Ru4SiGe (space group P-6m2)
functional: SevenNet-l3i5 (machine-learned potential)
volume: 13.7 Å³/atom

Pb₂HfTiO₆ (space group Fm-3m), (001) in-plane biaxial strain of +0.75%
functional: DFT-r2SCAN
energy relative to the unstrained cell: 1.571 meV/atom
mean in-plane stress, positive in tension: 2.759 GPa

In₃Ga₂P₅ (space group I-4m2), -2.4% axial strain in the [100] direction
functional: DFT (LDA)
hole mass (harmonic mean over directions): 0.164 m_e
energy relative to the unstrained cell: 4.566 meV/atom
uniaxial stress, positive in tension: -2.684 GPa

In₂PAs (space group P-4m2)
functional: GFN1-xTB (tight binding)
bulk modulus: 60 GPa

Ti3SiGe4 (space group P-43m)
functional: MACE-MPA-0 (machine-learned potential)
remark: without LO-TO splitting
top optical phonon: 226 cm-1

Ta3AlC2 (space group P63/mmc), +2.4% biaxial strain in the (0001) plane
functional: DFT-PBE
density of states within about 0.4 eV of the Fermi level: 0.264 states/eV per atom

MgZnO2 (space group P-4m2), +2.4% biaxial strain in the (100) plane, other dimensions held
functional: PET-MAD-S 1.6+D3(BJ) (machine-learned potential)
lowest optical phonon at the zone centre (negative if imaginary): 187.2 cm⁻¹

GaAlPSb (space group Pmm2), +2% biaxial strain in the (010) plane
functional: DFT-PBEsol
longest distance from Sb to its first shell of neighbours: 2.645 Å
strain normal to the (010) plane: -1.066 %

wurtzite carborundum
functional: DFT-r2SCAN
calculated band gap: 2.68 eV
experiment: band gap = 3.2 eV (2H)

CrTaN₂ (space group R-3m)
functional: DFT (LDA)
net moment: 0.40 μB/atom

α-LiFeO2-type lithium indate, -2% axial strain in the [001] direction
functional: DFT-PBEsol
lattice constant a: 4.353 Å
lattice constant c: 9.099 Å
density: 5.923 g/cm³
mean distance to the nearest neighbour: 2.167 Å
shortest distance from O to its first shell of neighbours: 2.164 Å
longest distance from O to its first shell of neighbours: 2.179 Å
experiment: unstrained LiInO2 (tetragonal α-LiFeO2 structure, I41/amd): a = 4.3, c = 9.32 Å

MnBi₂Te₄, 2D slab
functional: DFT-r2SCAN
net moment: 0.71 μB/atom